First-principles data

| crystal | space group | system | theory | remark | result |
|---|---|---|---|---|---|
| trigonal Se | No. 154 | -2% uniaxial strain along [0001] | MACE-MPA-0+D3(BJ) (machine-learned potential) | doubtful: it relaxed to a cell whose proportions differ from the given one's by over 8% | E_strain 1.113 meV per atom; uniaxial stress (+ tensile, − compressive) -0.619 GPa |
| GeSi3O8 | P2/m | - | DFT (LDA) | - | average electron effective mass 0.46 m_0 |